Simulation summary

crystal & symmetry & case & theory & remark & result & lab value \\
\hline
Ga3InP2Sb2 & P-4m2 & B incorporated on the Ga sublattice (next to 4 Sb), 1 in 12 & r2SCAN meta-GGA & - & substitution energy 1.50 eV & - \\
BaTeSe & Imm2 & - & PET-MAD-S 1.6 (machine-learned potential) & without LO-TO splitting & highest zone-center phonon frequency 160 cm-1 & - \\
BiSc2O & P4/nmm & (001) surface, 8.3 Å film & mBEEF & - & work function 3.33 eV & - \\
SnZr2 & P4/nmm & Sb incorporated on the Sn sublattice, 1 in 8 & HSE12 & - & density of states within about 0.4 eV of the Fermi level 0.565 states/eV per atom & - \\
GaAl5N6 & Amm2 & neutral Ga vacancy, 48-atom cell, from the pure elements & SCAN+rVV10 & doubtful: it includes the strain energy of another functional's geometry & formation energy 5.99 eV & - \\
ZrYB4 & P6/mmm & (11-20) surface, 9.6 Å film & HSE06 hybrid DFT & doubtful: it includes the strain energy of another functional's geometry & surface energy 3.04 J/m2 & - \\
AlAg3Au12 & P4/mmm & Hg incorporated on the Au sublattice (site 2 of 5), 1 in 24 & SevenNet-l3i5 (machine-learned potential) & - & substitution energy 0.65 eV & - \\
Rb2GeClBr3 & Immm & (100) surface, 5.2 Å film & PBEsol+D3(BJ) & - & electron affinity 2.75 eV & - \\
HfTi4C5 & I4/m & (001) surface, 8.7 Å film & r2SCAN meta-GGA & - & surface energy 1.79 J/m2 & - \\
EuRbS2O8 & C2/c & - & HISS & doubtful & computed widest gap near the Fermi level 4.475 eV & - \\
calcium hafnate & Cmcm & Na incorporated on the Ca sublattice (4-fold site), 1 in 8 & HSE06 hybrid DFT & doubtful: it includes the strain energy of another functional's geometry & substitution energy 5.71 eV & - \\
ReSc6O12 & R-3 & (10-11) surface, 11.7 Å film & GGA-PBEsol & - & ionization energy 4.64 eV & - \\
MnBaP & P4/nmm & As incorporated on the P sublattice, 1 in 8 & PBEsol+DMFT & - & largest lasting moment of a d shell in the paramagnet 1.813 μB; largest instantaneous moment of a d shell 2.532 μB & - \\
In9Rh2 & P21/c & Co incorporated on the Rh sublattice, 1 in 8 & PET-OMat-S (machine-learned potential) & - & substitution energy 1.21 eV & - \\
V2SeS & Pmc21 & - & DFT-LDA & doubtful: it includes the strain energy of another functional's geometry & energy of mixing from VS and VSe in the Pnma structure 41.58 meV/atom & - \\
VRuCoGa & P4mm & - & PET-OMat-S (machine-learned potential) & - & bulk modulus 196 GPa & - \\
Pt3NbCa2Ge4 & P-4m2 & - & PBEsol+DMFT & - & largest lasting moment of a d shell in the paramagnet 0.130 μB; largest instantaneous moment of a d shell 1.774 μB & - \\
Al3IrMg2 & R-3m & Mn incorporated on the Ir sublattice, 1 in 8 & MS-B86bl & doubtful: it includes the strain energy of another functional's geometry & substitution energy 1.44 eV & - \\
In2Sn7 & P-31m & (10-10) surface, 4.9 Å film & r2SCAN meta-GGA & doubtful: the cells may differ in a second way, such as a distortion that only some of them made, so their differences needn't come from the stated change & density of states within about 0.2 eV of the Fermi level 0.568 states/eV per atom & - \\
SnPd5Mg6 & Immm & (010) surface, 10.0 Å film & GGA-PBEsol & - & surface energy 1.19 J/m2 & - \\
barium zirconate & I4/mcm & vanadium incorporated on the Zr sublattice, 1 in 8 & r2SCAN meta-GGA & - & lattice constant a 5.914 Å; lattice constant c 8.338 Å; mean distance from the doped site to its 6 nearest neighbours 1.993 Å; change in volume per atom -1.934 % & - \\
Bi3SbS2Se4 & Pm & - & rVV10 & - & shear modulus (Hill average) 21.77 GPa; Young's modulus (Hill average) 54.76 GPa; highest zone-centre vibration of the computed cell 206.7 cm⁻¹; energy of mixing from Bi2SSe2 and Sb2SSe2 in the R-3m structure 0.723 meV/atom; Poisson's ratio (Hill average) 0.258 & - \\
trivanadium tetrasulfide & P63/m & W incorporated on the vanadium sublattice, 1 in 12 & PBEsol+DMFT & - & largest lasting moment of a d shell in the paramagnet 0.418 μB; largest instantaneous moment of a d shell 1.868 μB & - \\
ScCoRhSn & Pmmm & - & r2SCAN meta-GGA & - & volume 15.9 Å³/atom & - \\
SnSiGe2 & P-4m2 & Pb incorporated on the Si sublattice (site 1 of 2), 1 in 8 & HSE06 hybrid DFT & - & computed widest gap near the Fermi level 0.360 eV; computed gap between filled and empty levels 0.360 eV & - \\
NbZrHf2N4 & P-6m2 & (11-20) surface, 7.7 Å film & HISS & - & work function 4.06 eV & - \\
Cd2RuC6N6 & P-31m & As incorporated on the N sublattice, 1 in 18 & GGA-PBEsol & doubtful: the cell isn't fully relaxed & substitution energy 3.26 eV & - \\
GaZr2N & R3m & (11-20) surface, 9.7 Å film & TM & - & density of states within about 0.2 eV of the Fermi level 0.622 states/eV per atom & - \\
hcp barium & - & (10-10) surface, 15.0 Å film & DFT-LDA & - & computed band gap 0.00 eV & bulk Ba (phase not stated): band gap = 0 eV (metallic, no gap) \\
Nb2W2Mo & Fmm2 & (110) surface, 5.2 Å film & r2SCAN+SOC & doubtful: it includes the strain energy of another functional's geometry & surface energy 3.16 J/m2 & - \\
ScMg7 & I4/mmm & neutral Mg vacancy (next to 12 Mg), 72-atom cell & r2SCAN meta-GGA & - & density of states within about 0.4 eV of the Fermi level 0.524 states/eV per atom & - \\
Nb2CSe2 & P-3m1 & N incorporated on the C sublattice, 25% N & OFR2 & - & density of states within about 0.4 eV of the Fermi level 0.257 states/eV per atom & - \\